{"compound": "ZnAgIn2Al6", "space_group": "Amm2", "method": "BLYP", "remark": "doubtful: it includes the strain energy of another functional's geometry", "energy of mixing from ZnInAl3 and AgInAl3 in the Cm structure [meV/atom]": -3.227}